{"compound": "ordered Ga0.5Al1.5O3", "space_group": "P-1, No. 2", "method": "HSE06", "formation enthalpy [eV/atom]": -2.8}
{"compound": "Rb3Li2CuZn3TeS5", "space_group": "Imm2", "method": "r²SCAN+rVV10", "formation enthalpy [eV/atom]": -1.1}
{"compound": "KGaGe", "space_group": "P4/nmm, No. 129", "method": "r²SCAN+rVV10", "formation enthalpy [eV/atom]": -0.2}
{"compound": "Ba2CO4", "space_group": "Pnma, No. 62", "method": "r2SCAN", "formation enthalpy [eV/atom]": -2.5}
{"compound": "RbY3Hf2O9", "space_group": "P2_1/m, No. 11", "method": "PBEsol", "formation enthalpy [eV/atom]": -3.4}
{"compound": "AlVO4", "space_group": "C2/m, No. 12", "method": "r²SCAN+rVV10", "formation enthalpy [eV/atom]": -2.9}
{"compound": "Rb2Li4O3", "space_group": "I4/mmm, No. 139", "method": "optB86b-vdW", "formation enthalpy [eV/atom]": -1.6}
{"compound": "La3TbAu2As4", "space_group": "R-3m, No. 166", "method": "r2SCAN", "formation enthalpy [eV/atom]": -1.4}
{"compound": "AcNbO4", "space_group": "I4_1/a, No. 88", "method": "r2SCAN", "formation enthalpy [eV/atom]": -3.4}
{"compound": "CuHgBe2InTe5", "space_group": "C2", "method": "HSE06", "formation enthalpy [eV/atom]": -0.4}
{"compound": "LaCo2Ge2", "space_group": "I4/mmm, No. 139", "method": "r2SCAN", "formation enthalpy [eV/atom]": -0.5}
{"compound": "emplectite (BiCuS2)", "lab value": "formation enthalpy -138.2 kJ/mol (298 K, EMF)", "method": "r²SCAN+D4", "formation enthalpy [eV/atom]": -0.4}
{"compound": "MoGa6Al7Sb6As7S", "space_group": "R3", "method": "r²SCAN+rVV10", "formation enthalpy [eV/atom]": -0.3}
{"compound": "Sr7Bi2S10", "space_group": "C2, No. 5", "system": "NSP calculation", "method": "r²SCAN+rVV10", "formation enthalpy [eV/atom]": -1.9}
{"compound": "TiCrIn5", "space_group": "Cmmm", "method": "r2SCAN", "formation enthalpy [eV/atom]": -0.1}
{"compound": "SrPr2Lu2O7", "space_group": "P2_1, No. 4", "method": "r2SCAN", "formation enthalpy [eV/atom]": -3.6}